Computed values

We ran r2SCAN+rVV10 on the band of the antisymmetric Si-O stretch of O bonded to La and two Si (mixed with the Si-O stretch of O bonded to La and Si; one mode per cell) at the reacting site before the step La-O-H* + Hf(NMe2)4 → La-O-Hf(NMe2)3* + HNMe2 (earlier: LaCp3 binds at O-H and loses Cp as CpH, then H2O replaces the grafted group's Cp with OH, releasing CpH (twice)) on α-cristobalite SiO$_{2}$(101) surface with 4.9 single silanol groups per nm² (1.6 nm² supercell) (remark: other bonds also changed, which the equation doesn't show) and found that its average length of the bonds undergoing the stretching vibration is 1.645 Å, its longitudinal Cartesian force constant between the bonded atoms is 21.4 eV/Å² and its contribution of the assigned motion to the band is 42 %.